According to r²SCAN, Pd12SnBi3 [P4/mmm] has a width of the hyperbolic frequency range of 0.00 eV and an average imaginary part of the interband relative permittivity (800–2500 nm) of 28.